{"compound": "C4H7I2NS2", "space_group": "Cc, #9", "method": "mBJ", "hole mass (harmonic mean over directions) [m_e]": 6.475}
{"compound": "AgCu4Sn", "space_group": "F-43m, #216", "method": "DFT-LDA", "bulk modulus [GPa]": 152}
{"compound": "GaNiW6", "space_group": "Pm-3, #200", "system": "+1.2% isotropic strain within the (110) plane", "method": "HSE", "computed band gap [eV]": 0.00}
{"compound": "Cu2S3Zr", "space_group": "Cc, #9", "method": "WC", "computed band gap [eV]": 0.77}
{"compound": "GaIrMgTi", "space_group": "F-43m, #216", "method": "DFT-LDA", "remark": "doubtful: it includes the strain energy of another functional's geometry", "formation energy [eV per atom]": -0.58}
{"compound": "CdHg3S4", "space_group": "P-43m", "system": "-3% biaxial strain in the (110) plane", "method": "r²SCAN", "energy relative to the unstrained cell [meV/atom]": 11.76, "mean in-plane stress, positive in tension [GPa]": -2.305}
{"compound": "NSn2Zn", "space_group": "P6_3/mmc, #194", "method": "r²SCAN", "density [g/cm³]": 7.328, "mean distance to the nearest neighbour [Å]": 2.552, "lattice constant a [Å]": 3.411, "lattice constant c [Å]": 14.25, "mean distance from the Sn site to its 3 nearest neighbours [Å]": 2.435}
{"compound": "CdMg2Te4Zn", "space_group": "Pmm2, #25", "method": "r²SCAN", "formation energy [eV per atom]": -0.80}
{"compound": "Ba3IrO6", "space_group": "Fm-3m, #225", "method": "TPSS", "computed band gap [eV]": 0.00}
{"compound": "CoMn2Sn", "space_group": "F-43m, #216", "method": "PBEsol+DMFT", "largest lasting moment of a d shell in the paramagnet [μB]": 3.564, "largest instantaneous moment of a d shell [μB]": 3.713}
{"compound": "Co2Fe2Ga2NiRh", "space_group": "P-4m2, #115", "method": "SevenNet-l3i5 (machine-learned potential)", "shear modulus (Hill average) [GPa]": 32.04, "Young's modulus (Hill average) [GPa]": 91.01, "elastic constant C11 [GPa]": 256.0, "elastic constant C12 [GPa]": 122.3, "elastic constant C13 [GPa]": 190.6, "elastic constant C33 [GPa]": 206.9}
{"compound": "PtSbSe", "space_group": "Pmn2_1, #31", "method": "r²SCAN", "volume [Å³ per atom]": 22.6}
{"compound": "Ni2InSn", "space_group": "Ama2", "system": "at 4 GPa", "method": "r2SCAN+SOC", "density of states within about 0.2 eV of the Fermi level [states/eV per atom]": 0.454}
{"compound": "As2BiInSe2Te4", "space_group": "Pm, #6", "method": "SCAN", "computed band gap [eV]": 0.20}
{"compound": "Cu2La4PdPt", "space_group": "Pmm2, #25", "method": "HSE", "computed band gap [eV]": 0.00}
{"compound": "Ca2ClFeO3", "space_group": "P4/nmm, #129", "method": "r2SCAN+D3(BJ)", "formation energy [eV per atom]": -2.64}
{"compound": "Ag2LiS4Sb", "space_group": "I-42m, #121", "method": "WC", "bulk modulus [GPa]": 45}
{"compound": "InSb3Al4N8", "space_group": "R3m", "method": "r²SCAN", "computed band gap [eV]": 0.00}
{"compound": "Co2Lu2O3Se2", "space_group": "I4/mmm, #139", "method": "PET-OMat-S (machine-learned potential)", "remark": "not the ground state", "lowest optical phonon at the zone centre (negative if imaginary) [cm⁻¹]": 16.88}
{"compound": "AlB2", "space_group": "P6/mmm, #191", "measured": "bulk modulus 170 GPa", "method": "GGA-PBEsol", "bulk modulus [GPa]": 193}
{"compound": "Al2MnO6Sn", "space_group": "R3, #146", "method": "r²SCAN", "shear modulus (Hill average) [GPa]": 104.5, "Young's modulus (Hill average) [GPa]": 266.5, "elastic constant C11 [GPa]": 390.6, "elastic constant C12 [GPa]": 164.2, "elastic constant C13 [GPa]": 100.0, "elastic constant C33 [GPa]": 302.0}
{"compound": "Ru7Si2O12", "space_group": "C2/c", "system": "on the lattice of Fe7Si2O12", "method": "r²SCAN", "net magnetic moment [μB per atom]": 0.24}
{"compound": "Zn2GeSiN4", "space_group": "I-42m", "method": "HSE", "computed smallest direct gap [eV]": 3.303}
{"compound": "SrCaTi4O10", "space_group": "P1", "method": "r²SCAN", "volume [Å³ per atom]": 13.0}